DFT results

Task: estimate the r2SCAN shifted to the HSE06 gap result for sodium sulphide (Na2S) (space group #194).
Answer: static refractive index n(0) 1.95, high-frequency dielectric constant 3.80, optical constant n at 589 nm 2.04, Δn (long-wavelength limit) 0.003, birefringence at a wavelength of 589 nm 0.013 and direct-transition absorption onset at α = 1 × 10⁴ cm⁻¹ 2.87 eV

Task: estimate the DFT (r2SCAN) result for MgMnSn4 (space group I4/mcm).
Answer: G-modulus 26.9 GPa, E 68.7 GPa, Poisson's coefficient ν 0.28, ρ 6.63 g/cc, bulk modulus of elasticity 51.3 GPa and Ranganathan–Ostoja-Starzewski anisotropy index 0.19

Task: estimate the r2SCAN + spin-orbit coupling result for the rubidium thallium gold oxide RbTl2AuO2 (space group #58).
Answer: SOC-corrected r2SCAN band gap 0.67 eV

Q: What does DFT (r2SCAN) give for the scandium iridium fluoride ScIrF6 (space group #148)?
A: The E_above_hull is 20 meV atom⁻¹, the energy of cohesion is 4.93 eV/atom, the ρ is 5.41 g/cc and the DFT+SOC formation energy is -2.892 eV/atom.

Task: estimate the r2SCAN+rVV10 result for the lithium thallium tin bromide LiTlSnBr6 (space group #163).
Answer: Tl 6s electron count per atom (filled states) 2.0, normalized first moment of the occupied Tl 6s projected density of states about the VBM -3.38 eV, Tl 6p electron count per atom (filled states) 0.8, Sn 5s electron count per atom (filled states) 1.2, normalized first moment of the occupied Sn 5s projected density of states about the VBM -7.80 eV and Sn 5p electron count per atom (filled states) 1.9

Task: estimate the DFT (r2SCAN) result for Ba2OsO6H (space group #8).
Answer: Ba 5p electron count per atom (filled states) 5.9, normalized first moment of the occupied Ba 5p projected density of states about the VBM -11.91 eV, Os 5d electron count per atom (filled states) 4.8, normalized first moment of the occupied Os 5d projected density of states about the VBM -6.37 eV, O 2p electron count per atom (filled states) 4.9 and normalized first moment of the occupied O 2p projected density of states about the VBM -3.60 eV

Task: estimate the DFT (r2SCAN) result for intermetallic Ti5In4 (space group #139).
Answer: bulk modulus B 97 GPa

Q: What does DFT (r2SCAN) give for intermetallic Pd2HfIn (space group #123)?
A: The In 5p electron count per atom (filled states) is 2.2 and the occupied In 5p band center relative to the Fermi level is -3.25 eV.

Task: estimate the hybrid DFT (HSE06) result for the strontium palladium fluoride SrPdF5 (space group #15).
Answer: maximum absolute local magnetic moment on Pd (atomic-sphere integration) 0.58 μB

Q: What does DFT (r2SCAN) give for SrMg2Si2 (space group I4/mmm)?
A: The mean atoms-in-molecules (AIM) basin volume for Sr is 20.2 Å^3, the mean atoms-in-molecules (AIM) basin volume for Mg is 7.1 Å^3 and the mean atoms-in-molecules (AIM) basin volume for Si is 39.1 Å^3.

Q: What does r2SCAN+rVV10 shifted to the HSE06 gap give for C6H12N10O3 (space group #2)?
A: The direct-transition absorption onset at α = 1 × 10⁴ cm⁻¹ is 5.53 eV, the computed energy difference ΔE (absorption onset minus band gap) is 0.13 eV, the direct-transition absorption onset at α = 10 × 10⁴ cm⁻¹ is 6.18 eV, the direct absorption coefficient at 589 nm is 0.00 per μm and the ideal solar cell efficiency η (thickness L = 0.5 μm, direct absorption) is 0.0 %.

Q: What does r2SCAN+U+rVV10 give for the silver manganese chloride AgMnCl5 (space group #9)?
A: The cell volume per atom is 23.4 A^3/atom.

Q: What does DFT (r2SCAN) give for intermetallic Ti5IrZn4 (space group #123)?
A: The absorption cross section per particle volume (C_abs/V) for a small sphere immersed in water, 400 to 700 nm is 16 μm²/μm³ and the absorption cross section per particle volume (C_abs/V) for a small sphere immersed in water, 700 to 1350 nm is 4.5 μm²/μm³.

Q: What does r2SCAN+U give for the lithium manganese palladium oxide Li4MnPdO6 (space group #5)?
A: The E_above_hull is 5 meV atom⁻¹ and the ρ is 4.58 g/cc.

Task: estimate the r2SCAN+U+rVV10 result for KBaCo2Br8 (space group P-1).
Answer: magnetization M 0.00 μB per atom

Task: estimate the DFT (r2SCAN) result for the strontium actinium neptunium nitride SrAcNpN4 (space group #107).
Answer: E_above_hull 78 meV atom⁻¹, energy of cohesion 5.38 eV/atom, ρ 8.60 g/cc and DFT+SOC formation energy -1.300 eV/atom

Task: estimate the r2SCAN+U result for the lanthanum manganese fluoride LaMnF5 (space group #15).
Answer: La 5d electron count per atom (filled states) 0.9, normalized first moment of the occupied La 5d projected density of states about the VBM -4.80 eV, La 4f electron count per atom (filled states) 0.2, normalized first moment of the occupied La 4f projected density of states about the VBM -4.09 eV, Mn 3d electron count per atom (filled states) 5.1 and normalized first moment of the occupied Mn 3d projected density of states about the VBM -1.75 eV

Q: What does r2SCAN+U+rVV10 give for the potassium nickel rhodium bromide KNiRhBr6 (space group #149)?
A: The mean atoms-in-molecules (AIM) basin volume for K is 22.4 Å^3, the mean atoms-in-molecules (AIM) basin volume for Ni is 11.1 Å^3, the mean atoms-in-molecules (AIM) basin volume for Rh is 14.5 Å^3 and the mean atoms-in-molecules (AIM) basin volume for Br is 34.6 Å^3.

Task: estimate the DFT (r2SCAN) result for Ta2TeO8 (space group C2/m).
Answer: me* 0.85 m_e

Q: What does DFT (r2SCAN) give for Sn3TiBa4Si12O36 (space group #149)?
A: The average net Bader charge per Ba atom is 1.71 e, the average net Bader charge per Ti atom is 2.46 e, the average net Bader charge per Sn atom is 2.71 e, the average net Bader charge per Si atom is 3.33 e and the average net Bader charge per O atom is -1.60 e.

Task: estimate the DFT (r2SCAN) result for intermetallic Ta5W4 (space group #139).
Answer: ρλ along the worst axis 10.5 ×10⁻¹⁶ Ω m²

Task: estimate the DFT (r2SCAN) result for the yttrium copper germanide YCu6Ge2 (space group #123).
Answer: ε2^inter(3 eV) 9.4 and ε2^inter(5 eV) 6.7

Q: What does DFT (r2SCAN) give for the yttrium vanadium germanide YVGe3 (space group #194)?
A: The D(EF) is 0.16 per eV per atom.

Task: estimate the DFT (r2SCAN) result for intermetallic Mg3Pd2Sn (space group #65).
Answer: plasma energy 5.10 eV, vF,rms 8.58 ×10⁵ m/s, ρ·λ 17.1 ×10⁻¹⁶ Ω m², ħω_p,min 3.67 eV, Drude plasma energy (maximum over directions) 5.80 eV and resistivity–mean free path product along the best axis 13.4 ×10⁻¹⁶ Ω m²

Task: estimate the DFT (r2SCAN) result for TiNbZn4 (space group Pmmm).
Answer: Ti 3d electron count per atom (filled states) 3.2, occupied Ti 3d band center relative to the Fermi level -1.44 eV, Nb 4d electron count per atom (filled states) 4.9, occupied Nb 4d band center relative to the Fermi level -1.99 eV, Zn 3d electron count per atom (filled states) 9.9 and occupied Zn 3d band center relative to the Fermi level -7.38 eV

Q: What does r2SCAN+U give for NaMnCO7P (space group #4)?
A: The me* is 2.50 m_e.

Q: What does r2SCAN+U give for the yttrium copper nickel oxide YCu3Ni4O12 (space group #204)?
A: The μ_Cu is 0.13 μB, the μ_Ni is 1.12 μB and the μ_O is -0.08 μB.

Q: What does r2SCAN+rVV10 give for C13H22O4 (space group #2)?
A: The electron effective mass mn* (density of states) is 2.7 m_e, the 300 K effective density of conduction-band states NC is 1.1e+20 cm^-3, the splitting between the lowest and second-lowest conduction bands is 0.01 eV, the hole effective mass is 15 m_e, the m*_DOS,h is 7.2 m_e and the effective density of states for holes at T = 300 K is 4.8e+20 cm^-3.

Q: What does r2SCAN+rVV10 give for the rubidium scandium plutonium telluride Rb3ScPu2Te6 (space group #12)?
A: The me* is 20.00 m_e.

Task: estimate the r2SCAN shifted to the HSE06 gap result for Rb2LiLaB2O6 (space group #14).
Answer: static refractive index n(0) 1.66, high-frequency dielectric constant 2.74, optical constant n at 589 nm 1.67, Δn (long-wavelength limit) 0.020, birefringence at a wavelength of 589 nm 0.021 and νd 57

Q: What does DFT (r2SCAN) give for Ca4Zn3Al (space group R-3m)?
A: The absorption cross section per particle volume (C_abs/V) for a small sphere immersed in water, 400 to 700 nm is 27 μm²/μm³ and the absorption cross section per particle volume (C_abs/V) for a small sphere immersed in water, 700 to 1350 nm is 9.0 μm²/μm³.

Task: estimate the DFT (r2SCAN) result for intermetallic LaGa3 (space group #194).
Answer: G-modulus 43.7 GPa, E 108 GPa, Poisson's coefficient ν 0.24, ρ 6.68 g/cc, bulk modulus of elasticity 69.3 GPa and Ranganathan–Ostoja-Starzewski anisotropy index 0.29